* TiNb2 (Cmcm): r²SCAN density of states within about 0.2 eV of the Fermi level 1.419 states/eV per atom
* NbMo4SSe9, neutral Nb-on-Mo antisite defect (NbMo) (next to 6 Se) in a sheet, 30 atoms per supercell: GGA-PBEsol density of states within about 0.4 eV of the Fermi level 0.532 states/eV per atom
* Pd7In, (100)-oriented film, about 8 Å thick, with cadmium in place of the outermost indium: HISS calculated band gap 0.00 eV
* Ru2Ni3Al3Si2 (Amm2): r²SCAN mean distance from Si to its 14 nearest neighbours 2.655 Å
* Lu2Si2O7 (P21/c), neutral O-site vacancy (VO) (site 3 of 4), 44-atom cell, chemical potentials of the pure elements: HSE defect formation energy 6.20 eV
* Zr2VAuN (P4/mmm): SevenNet-l3i5 (machine-learned potential) elastic constant C44 35.65 GPa, Poisson's ratio (Hill average) 0.356
* Cs5CuBi2 (R-3m): GGA-PBEsol lowest optical phonon at the zone centre (negative if imaginary) 24.13 cm⁻¹
* La2NSeF (C2/m), (110) face, 3.8 Å thin film: r²SCAN (remark: doubtful: the cells may differ in a second way, such as a distortion that only some of them made, so their differences needn't come from the stated change) ionization potential 3.76 eV